Calculated properties

BeCd<sub>6</sub>S<sub>7</sub> [R3, rhombohedral] by optPBE-vdW -> direction-averaged hole mass m<sub>h</sub> (harmonic mean) 0.355 m_e
C17H15NO4 [P1] by rVV10 (remark: doubtful: the cell isn't fully relaxed) -> direction-averaged hole mass m<sub>h</sub> (harmonic mean) 4.790 m_e
powellite (calcium molybdate), [110]–[001] shear strain: +6.75% by r²SCAN (remark: doubtful) -> direction-averaged hole mass m<sub>h</sub> (harmonic mean) 2.191 m_e
Li<sub>2</sub>Ti<sub>7</sub>Nb<sub>6</sub>O<sub>30</sub> [P3, trigonal], -3% strain applied along the [1-100] axis by HSE (remark: doubtful) -> direction-averaged hole mass m<sub>h</sub> (harmonic mean) 2.930 m_e
hexagonal WO3 [P6/mmm], +2% biaxial strain in the (11-20) plane, other dimensions held by GGA-PBEsol (remark: doubtful) -> direction-averaged hole mass m<sub>h</sub> (harmonic mean) 1.948 m_e
Ag<sub>2</sub>PbSiO<sub>4</sub> [I-4, tetragonal] by GGA-PBEsol -> direction-averaged hole mass m<sub>h</sub> (harmonic mean) 1.386 m_e
C<sub>20</sub>H<sub>12</sub>Cl<sub>2</sub>N<sub>4</sub>O<sub>4</sub> [Cc, monoclinic] by LDA -> direction-averaged hole mass m<sub>h</sub> (harmonic mean) 5.798 m_e
GdCuF6 [R-3m] by PBEsol+SOC (remark: doubtful: the gap is so narrow that the bands may be inverted) -> direction-averaged hole mass m<sub>h</sub> (harmonic mean) 1.422 m_e
rhombohedral Lu<sub>6</sub>MoO<sub>12</sub> by rSCAN (remark: doubtful) -> direction-averaged hole mass m<sub>h</sub> (harmonic mean) 2.103 m_e
C<sub>6</sub>H<sub>4</sub>Br<sub>2</sub>O<sub>2</sub>S [Pc, monoclinic] by r2SCAN+D3(BJ) -> direction-averaged hole mass m<sub>h</sub> (harmonic mean) 4.558 m_e
BrI [Cmcm], -3% biaxial strain in the (001) plane, other dimensions held by r2SCAN+D3(BJ) (remark: doubtful) -> direction-averaged hole mass m<sub>h</sub> (harmonic mean) 0.505 m_e
C4H10Se [P21], at 3 GPa by rVV10 -> direction-averaged hole mass m<sub>h</sub> (harmonic mean) 3.997 m_e
tantalum(V) nitride [Cmcm, orthorhombic], -1.5% strain applied along the [001] axis by r²SCAN (remark: doubtful) -> direction-averaged hole mass m<sub>h</sub> (harmonic mean) 0.561 m_e
Mg2ScBiO6 [R3] by GGA-PBEsol (remark: doubtful) -> direction-averaged hole mass m<sub>h</sub> (harmonic mean) 2.171 m_e
tin monoxide [Pmn2<sub>1</sub>, orthorhombic] by mTASK -> direction-averaged hole mass m<sub>h</sub> (harmonic mean) 0.700 m_e
orthorhombic potassium niobate, [001]–[100] shear strain: +3% by WC (remark: doubtful) -> direction-averaged hole mass m<sub>h</sub> (harmonic mean) 1.606 m_e
NaCl3 [R-3m], -0.5% uniaxial strain along [1-100] by HSE (remark: doubtful) -> direction-averaged hole mass m<sub>h</sub> (harmonic mean) 2.283 m_e
C<sub>5</sub>H<sub>12</sub>Te<sub>4</sub> [I-4, tetragonal] by rVV10 (remark: doubtful) -> direction-averaged hole mass m<sub>h</sub> (harmonic mean) 2.184 m_e
C6I6 [P21/c] by LDA -> direction-averaged hole mass m<sub>h</sub> (harmonic mean) 2.736 m_e
SrNiYTaO6 [F-43m, #216] by HSE -> direction-averaged hole mass m<sub>h</sub> (harmonic mean) 0.668 m_e, max. atomic spin moment m<sub>s</sub> 1.711 μ_B
Na<sub>4</sub>HgP<sub>2</sub> [R-3m, rhombohedral], -1.5% strain applied along the [0001] axis by GGA-PBEsol -> direction-averaged hole mass m<sub>h</sub> (harmonic mean) 0.727 m_e, strain energy E<sub>s</sub> 1.306 meV per atom, uniaxial tensile stress (negative in compression) -0.952 GPa
C<sub>10</sub>H<sub>6</sub>O<sub>6</sub> [C2/c, monoclinic] by optB88-vdW (remark: doubtful) -> direction-averaged hole mass m<sub>h</sub> (harmonic mean) 3.612 m_e
CsKVF<sub>2</sub>Br<sub>4</sub> [I-4m2, tetragonal] by GGA-PBEsol -> direction-averaged hole mass m<sub>h</sub> (harmonic mean) 3.471 m_e, max. atomic spin moment m<sub>s</sub> 0.948 μ_B
C<sub>5</sub>FeO<sub>5</sub> [C2/c, monoclinic], under 3 GPa by HLE17 (remark: doubtful) -> direction-averaged hole mass m<sub>h</sub> (harmonic mean) 7.420 m_e
Bi<sub>3</sub>InSe<sub>6</sub> [R-3m, rhombohedral], R-3m-ordered, unlike-pair fraction 17% by rev-vdW-DF2 -> direction-averaged hole mass m<sub>h</sub> (harmonic mean) 0.266 m_e, ΔE vs. R3m order 0.305 meV per atom
InAsSSe2 [P3m1] by r²SCAN (remark: doubtful) -> direction-averaged hole mass m<sub>h</sub> (harmonic mean) 0.567 m_e
C<sub>22</sub>H<sub>12</sub>Te<sub>4</sub> [P-1, triclinic] by r2SCAN+rVV10 (remark: doubtful) -> direction-averaged hole mass m<sub>h</sub> (harmonic mean) 2.528 m_e
Sr6SbP5 [P31m], on the lattice of Ca6SbP5 by r²SCAN -> direction-averaged hole mass m<sub>h</sub> (harmonic mean) 0.512 m_e
CaB<sub>2</sub>F<sub>8</sub> [P-3m1, trigonal], -0.8% (0001) biaxial strain by rev-vdW-DF2 (remark: doubtful) -> direction-averaged hole mass m<sub>h</sub> (harmonic mean) 6.719 m_e
BaHfAs<sub>2</sub>O<sub>8</sub> [P-3m1, trigonal] by LDA -> direction-averaged hole mass m<sub>h</sub> (harmonic mean) 1.851 m_e
InAl4P4Sb [R3m], +1% biaxial strain in the (0001) plane by GGA-PBEsol (remark: doubtful: the gap is so narrow that the bands may be inverted) -> direction-averaged hole mass m<sub>h</sub> (harmonic mean) 0.272 m_e
C<sub>26</sub>H<sub>12</sub>Se<sub>8</sub> [P-1, triclinic], at the lattice parameters of C<sub>26</sub>H<sub>12</sub>S<sub>8</sub> by rVV10 -> direction-averaged hole mass m<sub>h</sub> (harmonic mean) 0.794 m_e